First-principles data

* α-cristobalite SiO$_{2}$(101) surface with 4.9 single silanol groups per nm², band of the O-H stretch of OH bonded to Hf (the 3rd highest in wavenumber of 3 such; one mode per cell) at the reacting site before the step Hf-O-H* + Hf(NMe2)4 → Hf-O-Hf(NMe2)3* + HNMe2 (earlier: HfCl4 binds at O-H and loses Cl as HCl, then H2O replaces the grafted group's Cl with OH, releasing HCl (three times)), computational cell 1.6 nm² in area: DFT (PBEsol) (remark: not checked against measurements) infrared intensity (per cell, field normal to the surface) 23 km/mol